4H-SiC in P63mc, interstitial H, 4H polytype, charge 0, spin 1/2, about C3v symmetry, nucleus: C with 4 Si at 1.88 to 1.89 Å, 2.31 Å from the atom with the most spin, mean of 3 alike by HSE06 (remark: this charge is never the stable one) -> principal ¹³C hyperfine value (smallest in size) 13.2 MHz, principal ¹³C hyperfine value (middle in size) 13.5 MHz, principal ¹³C hyperfine value (largest in size) 25.9 MHz, core-polarization part of the isotropic ¹³C hyperfine coupling -3.54 MHz